Q: What does r2SCAN give for LiCo3Ga4 (Pmmm, no. 47)?
A: The volume per atom is 12 A^3/atom.

Task: estimate the HSE06 result for NaAgGa2O4 (I-4, no. 82).
Answer: computed band-gap energy 2.5 eV